PtCa6Sb2 in P-62m was studied in r2SCAN+rVV10, where its ρλ figure of merit along the worst transport axis equals 114 ×10⁻¹⁶ Ω m² and its transport spin polarization Pt equals 11 %.
Zn2PtCa in Cmcm was studied in r2SCAN, where its ρλ figure of merit along the worst transport axis equals 25.2 ×10⁻¹⁶ Ω m².
Ag2Ba3Si4 in C2/m was studied in r2SCAN, where its ρλ figure of merit along the worst transport axis equals 83.0 ×10⁻¹⁶ Ω m² and its transport spin polarization Pt equals -1 %.
IrCo3La8 in Cm was studied in r2SCAN, where its ρλ figure of merit along the worst transport axis equals 49.7 ×10⁻¹⁶ Ω m².
Sn2Zr6P in P-62m was studied in r2SCAN, where its ρλ figure of merit along the worst transport axis equals 87.9 ×10⁻¹⁶ Ω m².
Al2ZnAgY4 in R-3m was studied in r2SCAN, where its ρλ figure of merit along the worst transport axis equals 20.6 ×10⁻¹⁶ Ω m².
Within r2SCAN, AuCoZr4 in P4/mmm is found to have a ρλ figure of merit along the worst transport axis of 78.8 ×10⁻¹⁶ Ω m².
BiSnMg2 in P4/mmm was studied in r2SCAN+rVV10, where its ρλ figure of merit along the worst transport axis equals 11.4 ×10⁻¹⁶ Ω m².
Mn6ScGe6 in Immm was studied in r2SCAN, where its ρλ figure of merit along the worst transport axis equals 28.7 ×10⁻¹⁶ Ω m² and its transport spin polarization Pt equals 16 %.
Bi2SnAu in P4/nmm was studied in r2SCAN+rVV10, where its ρλ figure of merit along the worst transport axis equals 36.9 ×10⁻¹⁶ Ω m².
Within r2SCAN, InZn3Au4La2 in P-4m2 is found to have a ρλ figure of merit along the worst transport axis of 25.9 ×10⁻¹⁶ Ω m².
AlZn3Cu4 in I4/mmm was studied in r2SCAN, where its ρλ figure of merit along the worst transport axis equals 10.7 ×10⁻¹⁶ Ω m².
Pd2RuLa8 in C2/m was studied in r2SCAN, where its ρλ figure of merit along the worst transport axis equals 31.3 ×10⁻¹⁶ Ω m² and its transport spin polarization Pt equals 11 %.
Within r2SCAN, PtU in Cmcm is found to have a ρλ figure of merit along the worst transport axis of 24.0 ×10⁻¹⁶ Ω m².
Within r2SCAN, IrNiGe2 in P21/m is found to have a ρλ figure of merit along the worst transport axis of 49.1 ×10⁻¹⁶ Ω m².
Within r2SCAN, Ta2Nb5Ni6 in R-3m is found to have a ρλ figure of merit along the worst transport axis of 15.5 ×10⁻¹⁶ Ω m².
Within r2SCAN, NiMoZr2 in P4/mmm is found to have a ρλ figure of merit along the worst transport axis of 14.4 ×10⁻¹⁶ Ω m².
Within r2SCAN, Al2GaNi6 in P-3m1 is found to have a ρλ figure of merit along the worst transport axis of 11.7 ×10⁻¹⁶ Ω m².
Within r2SCAN, PtRu2 in P-3m1 is found to have a ρλ figure of merit along the worst transport axis of 8.33 ×10⁻¹⁶ Ω m².
Within r2SCAN, ZnCa3Sr in Cm is found to have a ρλ figure of merit along the worst transport axis of 59.4 ×10⁻¹⁶ Ω m² and a transport spin polarization Pt of -24 %.
Within r2SCAN, RuPdGa2 in P4/mmm is found to have a ρλ figure of merit along the worst transport axis of 14.2 ×10⁻¹⁶ Ω m².
Within r2SCAN+rVV10, ZrPTe in P4/nmm is found to have a ρλ figure of merit along the worst transport axis of 294 ×10⁻¹⁶ Ω m².
Within r2SCAN, Mg2CuAg in P4/mmm is found to have a ρλ figure of merit along the worst transport axis of 9.57 ×10⁻¹⁶ Ω m².
Within r2SCAN, RuCuF5 in Imm2 is found to have a ρλ figure of merit along the worst transport axis of 155 ×10⁻¹⁶ Ω m² and a transport spin polarization Pt of -100 %.
Ru2ScGe2 in I4/mmm was studied in r2SCAN, where its ρλ figure of merit along the worst transport axis equals 17.7 ×10⁻¹⁶ Ω m².
Sr6Ag5 in Immm was studied in r2SCAN, where its ρλ figure of merit along the worst transport axis equals 24.0 ×10⁻¹⁶ Ω m².
AlGaCa2 in P4/mmm was studied in r2SCAN, where its ρλ figure of merit along the worst transport axis equals 12.9 ×10⁻¹⁶ Ω m².
Within r2SCAN, OsAgAc2O8 in P-1 is found to have a ρλ figure of merit along the worst transport axis of 183 ×10⁻¹⁶ Ω m².
NiScP in P21/m was studied in r2SCAN, where its ρλ figure of merit along the worst transport axis equals 112 ×10⁻¹⁶ Ω m².
Cu3PdNi in P-1 was studied in r2SCAN, where its ρλ figure of merit along the worst transport axis equals 18.0 ×10⁻¹⁶ Ω m².
Li8La7Ge10 in Cmmm was studied in r2SCAN, where its ρλ figure of merit along the worst transport axis equals 173 ×10⁻¹⁶ Ω m².
IrLaCaO6 in P-31c was studied in r2SCAN, where its ρλ figure of merit along the worst transport axis equals 63.8 ×10⁻¹⁶ Ω m² and its transport spin polarization Pt equals 100 %.